Simulation summary

| Formula | Symmetry | System | Theory | Result |
|---|---|---|---|---|
| cubic YKCs2Br6 | #225 | (001)-plane biaxial strain: +3.6% | HSE06 | theoretical density 3.267 g/cm^3; mean nearest-neighbour (NN) spacing 3.119 angstrom; minimum first-shell distance around K 3.114 angstrom; maximum first-shell bond length around potassium 3.329 angstrom; (001) out-of-plane strain -0.881 % |
| trigonal RuPdF6 | #147 | - | PBEsol | theoretical density 5.288 g/cm^3; mean nearest-neighbour (NN) spacing 1.969 angstrom; length of lattice vector a 4.993 angstrom; c-axis lattice parameter 14.03 angstrom |
| CSe2 | Pbcn | - | HSE06+D3 | theoretical density 2.774 g/cm^3; mean nearest-neighbour (NN) spacing 1.687 angstrom; length of lattice vector a 6.345 angstrom; unit-cell parameter b 8.229 angstrom; c-axis lattice parameter 7.793 angstrom; shortest C–X distance (X any atom) 1.687 angstrom |
| monoclinic MoVZr3C5 | #8 | - | r2SCAN | theoretical density 6.859 g/cm^3; mean nearest-neighbour (NN) spacing 2.194 angstrom; length of lattice vector a 10.10 angstrom; unit-cell parameter b 4.555 angstrom; c-axis lattice parameter 7.142 angstrom; conventional-cell β 134.9 deg |
| orthorhombic GaB2Sb3 | #44 | - | HSE06 | theoretical density 6.001 g/cm^3; mean nearest-neighbour (NN) spacing 2.331 angstrom; length of lattice vector a 3.874 angstrom; unit-cell parameter b 11.71 angstrom; c-axis lattice parameter 5.571 angstrom; first-shell ⟨d⟩ at the Sb site 2.304 angstrom |
| tetragonal ScTlCs2Cl6 | #123 | - | r2SCAN | theoretical density 3.592 g/cm^3; mean nearest-neighbour (NN) spacing 2.827 angstrom; length of lattice vector a 5.506 angstrom; c-axis lattice parameter 11.10 angstrom; average of the 6 shortest interatomic distances from the Sc site 2.632 angstrom |
| orthorhombic VWNb2Se8 | #65 | - | r2SCAN | theoretical density 6.406 g/cm^3; mean nearest-neighbour (NN) spacing 2.516 angstrom; length of lattice vector a 8.774 angstrom; unit-cell parameter b 8.813 angstrom; c-axis lattice parameter 7.055 angstrom; average of the 3 shortest interatomic distances from the Se site 2.546 angstrom |
| Zr4S4Se3Te | P3m1 | - | r²SCAN+D3(BJ) | theoretical density 4.806 g/cm^3; mean nearest-neighbour (NN) spacing 2.632 angstrom; length of lattice vector a 3.745 angstrom; c-axis lattice parameter 24.40 angstrom; average of the 6 shortest interatomic distances from the Zr site 2.653 angstrom |
| monoclinic Ta3BaO8 | #12 | - | r2SCAN | theoretical density 6.389 g/cm^3; mean nearest-neighbour (NN) spacing 1.943 angstrom; length of lattice vector a 9.039 angstrom; unit-cell parameter b 6.097 angstrom; c-axis lattice parameter 7.625 angstrom; conventional-cell β 91.27 deg |
| trigonal SnTi3Se3Te5 | #156 | - | r²SCAN+rVV10 | theoretical density 5.827 g/cm^3; mean nearest-neighbour (NN) spacing 2.733 angstrom; length of lattice vector a 3.692 angstrom; c-axis lattice parameter 27.45 angstrom; average of the 6 shortest interatomic distances from the Sn site 2.896 angstrom |
| BaSn2 | Pnma | - | r2SCAN | theoretical density 5.563 g/cm^3; mean nearest-neighbour (NN) spacing 3.168 angstrom; length of lattice vector a 9.791 angstrom; unit-cell parameter b 7.320 angstrom; c-axis lattice parameter 12.49 angstrom; average of the 3 shortest interatomic distances from the Sn site 2.948 angstrom |
| tetragonal GaCoFeRu | #131 | - | PBEsol | theoretical density 9.713 g/cm^3; mean nearest-neighbour (NN) spacing 2.512 angstrom |
| orthorhombic MnRuLaSi2 | #22 | - | r2SCAN | theoretical density 6.498 g/cm^3; mean nearest-neighbour (NN) spacing 2.565 angstrom; length of lattice vector a 5.793 angstrom; unit-cell parameter b 10.51 angstrom; c-axis lattice parameter 17.69 angstrom |
| orthorhombic GaAl2InP3Sb | #44 | - | HSE06 | theoretical density 3.967 g/cm^3; mean nearest-neighbour (NN) spacing 2.429 angstrom; length of lattice vector a 8.109 angstrom; unit-cell parameter b 8.139 angstrom; c-axis lattice parameter 11.50 angstrom |
| monoclinic NbPb2N3 | #15 | - | r2SCAN | theoretical density 8.158 g/cm^3; mean nearest-neighbour (NN) spacing 2.105 angstrom; length of lattice vector a 6.119 angstrom; unit-cell parameter b 11.14 angstrom; c-axis lattice parameter 13.12 angstrom; conventional-cell β 90.02 deg |
| hexagonal Sn2InCu9 | #187 | - | PBEsol | theoretical density 8.634 g/cm^3; mean nearest-neighbour (NN) spacing 2.554 angstrom; length of lattice vector a 2.915 angstrom; c-axis lattice parameter 24.15 angstrom; average of the 12 shortest interatomic distances from the Cu site 2.747 angstrom |